TaPd$_{6}$Al [P4/mmm, tetragonal]; EAM (force field) (remark: without LO-TO splitting); top optical phonon 264 cm-1
HfZr$_{3}$Sb$_{2}$P$_{2}$ [P3m1, trigonal]; PBEsol (remark: without LO-TO splitting); top optical phonon 387 cm-1
CsTlAg2Br4 [I222]; SOGGA (remark: without LO-TO splitting); top optical phonon 234 cm-1
V$_{6}$CoPd [Pm$\bar{3}$, cubic]; SevenNet-l3i5 (machine-learned potential) (remark: without LO-TO splitting); top optical phonon 265 cm-1
W$_{5}$Mn$_{3}$ [I4/mmm, tetragonal]; r2SCAN (remark: doubtful; without LO-TO splitting); top optical phonon 238 cm-1
Mn$_{7}$Sn [I4/mmm, tetragonal]; PBEsol (remark: not the ground state; doubtful; without LO-TO splitting); top optical phonon 296 cm-1
CH$_{4}$As$_{2}$Te [P2$_{1}$/c, monoclinic]; r²SCAN+D3(BJ) (remark: without LO-TO splitting); top optical phonon 2197 cm-1
PbFI, two-dimensional crystal; HSE06 (remark: without LO-TO splitting); top optical phonon 332 cm-1
SmCsSe$_{2}$ [R$\bar{3}$m, rhombohedral]; PET-OMat-S (machine-learned potential) (remark: without LO-TO splitting); top optical phonon 159 cm-1
C$_{2}$H$_{5}$N$_{7}$O$_{4}$ [P2$_{1}$/c, monoclinic], external pressure of 1 GPa; CHGNet 0.3.0+D3(BJ) (machine-learned potential) (remark: doubtful: it relaxed to a cell whose proportions differ from the given one's by over 8%; without LO-TO splitting); top optical phonon 3238 cm-1
Ti2NbWC3 [Cm]; PET-OMat-S (machine-learned potential) (remark: without LO-TO splitting); top optical phonon 697 cm-1
KNaZnO$_{2}$ [C2/m, monoclinic]; MACE-MPA-0 (machine-learned potential) (remark: without LO-TO splitting); top optical phonon 486 cm-1